First-principles data

| Formula | Symmetry | Functional | Mean interatomic distance between molybdenum and its 6 nearest neighbouring atoms [angstrom] |
|---|---|---|---|
| Mo<sub>2</sub>Ti<sub>2</sub>Se<sub>7</sub>Te | Pm, no. 6 | r²SCAN+rVV10 | 2.569 |